DFT results

| formula | space group | system | functional | remark | surface energy [J m-2] |
|---|---|---|---|---|---|
| CuMnGaS$_{3}$ (112) | #122 | - | DFT-r2SCAN | may be polar | 0.7 |
| CaFe$_{3}$O$_{5}$ (131) | #63 | - | DFT-r2SCAN | - | 0.9 |
| Sc2Al3 | Fdd2 | (151) surface | DFT-r2SCAN | - | 1.4 |
| SrCu$_{5}$Al$_{7}$ (001) | #44 | - | DFT-r2SCAN | - | 1.3 |